First-principles data

Compound  Space group  Case  Method  Remark  Result
interstitial hydrogen in amorphous indium gallium zinc oxide (In:Ga:Zn = 5:1:3)  -  averaged over sites  HISS + transition-state theory with r²SCAN prefactors  a learned potential made the glass; not checked against measurements; only 4 of 24 sites gave a value; in r2SCAN it would probably ionise first at some sites; a larger cell would probably lower r2SCAN's barrier at most sites  log10 rate constant (s⁻¹) at 100 °C for transfer of H from metal to oxygen forming OH, lowest-barrier path, charge state -1 -1.5; log10 rate constant (s⁻¹) at 250 °C for transfer of H from metal to oxygen forming OH, lowest-barrier path, charge state -1 2.7; log10 rate constant (s⁻¹) at 400 °C for transfer of H from metal to oxygen forming OH, lowest-barrier path, charge state -1 5.1
beta-Si3N4  P63/m  interstitial Ta, charge 0, spin 1/2, about S6 symmetry, nucleus: Si with 4 N at 1.73 to 1.75 Å, 3.48 Å from the atom with the most spin, mean of 6 alike  PBEsol on HSE06 geometries  the isotropic part lacks core polarization  ²⁹Si isotropic hf coupling (A$_{xx}$ + A$_{yy}$ + A$_{zz}$)/3 -0.55 MHz; ²⁹Si dipolar hyperfine coupling T (A∥ = a$_{iso}$ + 2T) -0.37 MHz
amorphous InGaZnO4 (cooled at 270 K/ps)  -  O atom (bonded to 1 Ga and 3 Zn; 2.84 Å from the defect) at interstitial H (charge +1; as a hydroxyl; nearest metals Ga at 2.3 Å, In at 2.5 Å, Ga at 2.5 Å, Zn at 2.6 Å and Ga at 2.7 Å)  LAK on r²SCAN geometries  such values missed their lab check; a learned potential made the glass  C_Q(¹⁷O) -3.04 MHz
clean Ru(0001)  -  reaction [C2H3O2]* + HfCp2Cl2 → Cl* + [C2H3O2]Hf(C5H5)2Cl* (HfCp2Cl2 = dichlorobis(cyclopentadienyl)hafnium) at a full inhibitor layer of acetic acid (bound by AcOH → C2H3O2* + ½ H2; 7.6 per nm²), less one molecule per cell,, 1.57 nm² periodic slab model  rev-vdW-DF2//r²SCAN+rVV10  not checked against measurements  ΔE$_r$ for forming the adsorbed products from the non-interacting reactants -0.61 eV
surface decomposition of N(CH$_3$)$_3$* to CH$_3$N(CH$_2$)CH$_3$* + H* on the Al termination of Al$_3$Ta(110)  -  -  harmonic transition-state theory on r²SCAN+rVV10//rev-vdW-DF2  the same calculation in rev-vdW-DF2 missed its lab check on barriers; a lower minimum than the products' lies just after the saddle  lg(k$_{rev}$/s⁻¹) at 300 °C, site-normalised, unit coverages 3.1
monoclinic gallia  -  carbon dopant on an oxygen site (CO), charge -1, at a 3-fold site of O, Cs symmetry, local vibrational mode: the 2nd highest of 2  DFT (r2SCAN)  -  KE(defect C)/KE(mode) 0.88; higher of the kinetic energy distribution (KED) fractions for the 2 gallium atoms 1.87 Å from the defect's carbon 0.04; fraction of the mode's kinetic energy on a Ga atom 1.87 Å from the defect's C atom (smaller fraction of 2 such atoms) 0.04
slab of Ge(111) whose top-layer atoms are each capped with one H  -  etch step (*Ge)3GeH + HCl(g) → (*Ge)2GeHCl + *GeH (HCl breaking the Ge-Ge back bond), lateral cell size: 1.25 nm²  transition-state theory on r²SCAN+rVV10  this method missed its lab check on barriers  base-10 logarithm of the reaction rate in s⁻¹ per unoccupied site, starting from the gaseous reactant at 1 Torr and 25 °C -23.9; base-10 logarithm of the reaction rate in s⁻¹ per unoccupied site, starting from the gaseous reactant at 1 Torr and 250 °C -12.3; base-10 logarithm of the reaction rate in s⁻¹ per unoccupied site, starting from the gaseous reactant at 1 Torr and 600 °C -5.9; log₁₀ of the surface reaction rate constant k (s⁻¹) from the adsorbed state at 25 °C -17.1
gaseous SiCl2(OSiH3)  -  name: dichloro(siloxo)silicon  r²SCAN-D4//ωB97X-D3(BJ)  not checked against measurements  vertical IP 8.86 eV; IP_ad 7.43 eV; electron affinity (vertical) 1.38 eV; adiabatic electron affinity 2.46 eV; anion vertical electron detachment energy (VEDE) 3.44 eV
gaseous Mn(OH)2  -  name: dihydroxomanganese  ωB97M-V//ωB97X-D3(BJ)  -  lowest-energy spin multiplicity 6
Pt(111) with a terrace Cl coverage of 0.9 nm⁻²  -  etch step *PtCl2 + *Cl → PtCl3(g) (the Pt is an adatom, and takes Cl from the terrace), in-plane supercell area: 1.07 nm2  r²SCAN+rVV10  not checked against measurements; a higher saddle may lie on the way; its electronic state is in doubt; the open-shell product is less sure  maximum energy climb along the path through desorption, from any state to a later one 4.45 eV
non-crystalline Ga-Zn oxide of metal composition Ga:Zn = 1:5  -  Zn atom (neighbours O at 1.83, 1.92 and 2.06 Å; nearest metal Zn at 2.81 Å), pristine structure from quench run 1  r²SCAN ΔSCF  not checked against measurements; a learned potential made the glass  XPS chemical shift ΔE$_b$ of the Zn 2p level relative to its mean in the defect-free film 0.88 eV
clean Mo(110)  -  reaction SiMe2(nBu)(NMe2) → SiMe2(nBu)* + NMe2* (SiMe2(nBu)(NMe2) = butyl(dimethylamino)dimethylsilane), 1.12 nm² periodic slab model  RPBE//r²SCAN+rVV10  not checked against measurements  ΔE$_{rxn}$ (separated reactants → adsorbed products, surface annealed) 0.22 eV